DFT (r2SCAN) run on rhombohedral sodium yttrium bismuth telluride NaY4BiTe4 in R-3m, #166 finished: density = 5.94 g cm⁻³, E_compound − E_competing phases = 9 meV per atom, E_coh per atom = 4.37 eV atom⁻¹, N(EF) = 0.35 per eV per atom
r2SCAN+U run on monoclinic copper hafnium tantalum oxide Cu3HfTa3O11 in Cc, #9 finished: density = 8.42 g cm⁻³, E_compound − E_competing phases = 24 meV per atom
DFT (r2SCAN) run on ErNiZnSi2 in Cmmm finished: density = 6.97 g cm⁻³, E_compound − E_competing phases = 173 meV per atom, N(EF) = 0.42 per eV per atom
DFT (r2SCAN) run on tetragonal K4Mg2ZrTiSi4 in P-42m, #111 finished: density = 2.29 g cm⁻³, E_compound − E_competing phases = 173 meV per atom, E_coh per atom = 3.19 eV atom⁻¹
DFT (r2SCAN) run on Zr6RuOs2 in I4/mcm finished: density = 9.28 g cm⁻³, E_compound − E_competing phases = 42 meV per atom, E_coh per atom = 6.67 eV atom⁻¹, N(EF) = 0.76 per eV per atom
r2SCAN+rVV10 run on triclinic GeNb2Te4 in P-1, #2 finished: density = 6.90 g cm⁻³, E_compound − E_competing phases = -27 meV per atom, E_coh per atom = 4.50 eV atom⁻¹
DFT (r2SCAN) run on orthorhombic vanadium manganese iron silicide V2Mn3Fe4Si3 in Imm2, #44 finished: density = 7.33 g cm⁻³, E_compound − E_competing phases = 33 meV per atom, E_coh per atom = 4.64 eV atom⁻¹, N(EF) = 0.22 per eV per atom
r2SCAN+rVV10 run on hexagonal thallium europium silver telluride TlEu6Ag3Te14 in P63/mcm, #193 finished: density = 7.19 g cm⁻³, E_compound − E_competing phases = 43 meV per atom, E_coh per atom = 3.57 eV atom⁻¹
DFT (r2SCAN) run on cubic titanium tungsten carbide TiW3C3 in Pm-3m, #221 finished: density = 13.48 g cm⁻³, E_coh per atom = 7.60 eV atom⁻¹, N(EF) = 0.366 per eV per atom
DFT (r2SCAN) run on orthorhombic RaZnCl2F2 in Cmc21, #36 finished: density = 5.32 g cm⁻³, E_compound − E_competing phases = 82 meV per atom, E_coh per atom = 3.91 eV atom⁻¹
DFT (r2SCAN) run on Sc2HfAu3 in P21/m, no spin finished: density = 11.99 g cm⁻³, E_coh per atom = 4.87 eV atom⁻¹, N(EF) = 0.457 per eV per atom
r2SCAN+rVV10 run on monoclinic scandium osmium carbide Sc15Os5C19 in P2/m, #10 finished: density = 6.72 g cm⁻³, E_compound − E_competing phases = 24 meV per atom, E_coh per atom = 7.03 eV atom⁻¹, N(EF) = 0.25 per eV per atom